Task: estimate the DFT-r2SCAN result for Sn on C's site at the 30° Shockley partial in C in Fd-3m (Burgers vector 1/6⟨112⟩, line along ⟨110⟩, glide plane (111), core structure: glide set, with its core atoms paired along the line, one defect per 10.1 Å of line) (remark: not checked against measurements).
Answer: charge transition level ε(0/-1) at the dislocation core, relative to the bulk VBM 3.42 eV and charge transition level ε(-1/-2) at the dislocation core, relative to the bulk VBM 3.69 eV

Task: estimate the DFT-r2SCAN result for Nb substituting for Si at an undissociated 60° dislocation in Si in #227 (Burgers vector 1/2⟨110⟩, line along ⟨110⟩, glide plane (111), core structure: glide set, with a 5/7 ring and its core atoms paired along the line, one defect per 15.4 Å of line) (remark: not checked against measurements).
Answer: Fermi level above the bulk VBM at which the defect in the bulk changes between charge states +1 and 0 0.21 eV and Fermi level above the bulk VBM at which the defect in the bulk changes between charge states 0 and -1 0.39 eV

Task: estimate the DFT-r2SCAN result for Cr_Si at an a-type edge threading dislocation in SiC in #186 (polytype 4H, 1/3⟨11-20⟩(1-100) slip system, ξ = [0001], minimum-energy core among those found, linear defect density of 1 per 10.1 Å) (remark: not checked against measurements).
Answer: charge transition level ε(0/-1) at the dislocation core, relative to the bulk VBM 1.14 eV and Fermi level above the bulk VBM at which the defect in the bulk changes between charge states 0 and -1 2.19 eV

Q: What does HSE06 on r²SCAN geometries give for O on Sb's site at the Ga core of the 90° Shockley partial in GaSb in F-43m (Burgers vector 1/6⟨112⟩, line along ⟨110⟩, glide plane (111), core structure: glide set, with the double-period reconstruction, one defect per 17.3 Å of line) (remark: not checked against measurements; includes the potential of a charged line, which depends on the cell; an electronic state is unsure)?
A: The charge transition level ε(+1/-1) at the dislocation core, relative to the bulk VBM is 0.46 eV.

Q: What does DFT-r2SCAN give for Cr on Ga's site at the Ga core of the perfect 60° dislocation in GaAs in F-43m (Burgers vector 1/2⟨110⟩, line along ⟨110⟩, glide plane (111), core structure: glide set, with a 5/7 ring and a single period, one defect per 16.0 Å of line) (remark: not checked against measurements; includes the potential of a charged line, which depends on the cell)?
A: The charge transition level ε(0/-1) at the dislocation core, relative to the bulk VBM is 0.41 eV.

Q: What does DFT-r2SCAN give for the P vacancy at the P core of the 90° Shockley partial in InP in F-43m (Burgers vector 1/6⟨112⟩, line along ⟨110⟩, glide plane (111), core structure: glide set, with the double-period reconstruction, one defect per 16.7 Å of line) (remark: not checked against measurements; includes the potential of a charged line, which depends on the cell; a neighbour fills the vacancy at the core or in the bulk)?
A: The charge transition level ε(-1/-2) at the dislocation core, relative to the bulk VBM is 0.96 eV.